Calculated properties

| Formula | Space group | System | Theory | Remark | Change in rigid work of separation per Cu atom relative to the pure crystal [eV] | Critical stress σ_c for rigid cleavage, estimated at the r²SCAN peak-stress opening [GPa] | Relative shift of the maximum traction from the pure-crystal value, estimated at the opening of maximum traction in r2SCAN [%] |
|---|---|---|---|---|---|---|---|
| MoSi2 | I4/mmm | cleavage through a sheet of Cu on Mo sites in the (001) plane, C11b structure, 2.44 Cu per nm² or 1 per 4 primitive cells of the plane, neutral cell, cut between atomic planes 1.33 Å apart, with Si outermost on both sides | PBEsol on rescaled r2SCAN geometries | not checked against measurements | -2.01 | 31.2 | -13.0 |